Within DFT-PBEsol, TaW$_{2}$(001) surface in Fmmm (13.5 Å thin film) is found to have a surface energy of 3.49 J/m².